With HSE, we obtain for the selenium-hydrogen pair (Se_As–H_i) in zinc-blende gallium arsenide in F-43m, #216 (charge +1, spin 1/2, about C3v symmetry, nucleus: Ga with 1 H at 1.69 Å and 3 As at 2.42 Å, 3.45 Å from the atom with the most spin) (remark: this charge is never the stable one; the isotropic part lacks core polarization) an isotropic ⁶⁹Ga hyperfine coupling a of 352 MHz and an axial ⁶⁹Ga hyperfine coupling b (A∥ = a + 2b) of 80.4 MHz.

Calculations on Cd on Ga's site next to Fe on Ga's site in wurtzite GaN in P63mc (charge 0, spin 2, about C1 symmetry, nucleus: Ga with 4 N at 1.93 to 1.96 Å, 3.23 Å from the atom with the most spin) with PBEsol on HSE06 geometries (remark: the isotropic part lacks core polarization) yield an isotropic ⁶⁹Ga hyperfine coupling a of 22.5 MHz and an axial ⁶⁹Ga hyperfine coupling b (A∥ = a + 2b) of 2.41 MHz.

With HSE, we obtain for a gallium dopant on a silicon site (GaSi) in 3C-silicon carbide in F-43m, #216 (3C polytype, charge 0, spin 1/2, about C3v symmetry, nucleus: Ga with 4 C at 1.98 to 2.11 Å, part of the defect, 2.11 Å from the atom with the most spin) (remark: the isotropic part lacks core polarization) an isotropic ⁶⁹Ga hyperfine coupling a of -153 MHz and an axial ⁶⁹Ga hyperfine coupling b (A∥ = a + 2b) of 30.0 MHz.

With PBEsol on HSE06 geometries, we obtain for a lithium dopant on a gallium site (LiGa) in β-gallium oxide (charge +1, spin 3/2, on the Ga site with 4 O at a mean 1.84 Å, about Cs symmetry, nucleus: Ga with 4 O at 1.83 to 1.86 Å, 5.33 Å from the atom with the most spin) (remark: the ground state is unsure; the isotropic part lacks core polarization) an isotropic ⁶⁹Ga hyperfine coupling a of -16.1 MHz and an axial ⁶⁹Ga hyperfine coupling b (A∥ = a + 2b) of 0.45 MHz.

With PBEsol on HSE06 geometries, we obtain for the fluorine-gallium pair (FO–GaZr) in monoclinic zirconia (charge +1, spin 1/2, on the O site with 3 Zr at a mean 2.09 Å, about C1 symmetry, nucleus: Ga with 5 O at 1.90 to 2.12 Å, part of the defect, 2.12 Å from the atom with the most spin) (remark: a lower, rearranged state exists; the isotropic part lacks core polarization) an isotropic ⁶⁹Ga hyperfine coupling a of -60.6 MHz and an axial ⁶⁹Ga hyperfine coupling b (A∥ = a + 2b) of -0.76 MHz.

With r2SCAN on HSE06 geometries, we obtain for a mercury dopant on a gallium site (HgGa) in zinc-blende gallium phosphide in F-43m, #216 (charge 0, spin 1/2, about Cs symmetry, nucleus: Ga with 4 P at 2.34 to 2.37 Å, 2.34 Å from the atom with the most spin, mean of 2 alike) (remark: probably depends on the cell's size; sensitive to the k-mesh; the isotropic part lacks core polarization; in a test radical the isotropic part was over 25% off the all-electron value) an isotropic ⁶⁹Ga hyperfine coupling a of -27.8 MHz and an axial ⁶⁹Ga hyperfine coupling b (A∥ = a + 2b) of 1.88 MHz.

Calculations on Ga on Si's site next to interstitial Na in alpha-quartz SiO2 in P3221 (charge +1, spin 1/2, about C1 symmetry, nucleus: Ga with 4 O at 1.75 to 1.97 Å, part of the defect, 1.97 Å from the atom with the most spin) with HSE (remark: HSE06, which gave the structure, may spread the hole too far; the isotropic part lacks core polarization) yield an isotropic ⁶⁹Ga hyperfine coupling a of -60.8 MHz and an axial ⁶⁹Ga hyperfine coupling b (A∥ = a + 2b) of -1.40 MHz.

Calculations on the gallium-germanium pair (GaAl–GeAl) in 2H-aluminum nitride (charge 0, spin 1/2, about Cs symmetry, nucleus: Ga with 4 N at 1.93 to 1.98 Å, part of the defect, 3.21 Å from the atom with the most spin) with r2SCAN on HSE06 geometries (remark: this charge is never the stable one; rough, as it's sensitive to the k-mesh; the isotropic part lacks core polarization; in a test radical the isotropic part was over 25% off the all-electron value) yield an isotropic ⁶⁹Ga hyperfine coupling a of 2.29 MHz and an axial ⁶⁹Ga hyperfine coupling b (A∥ = a + 2b) of 0.27 MHz.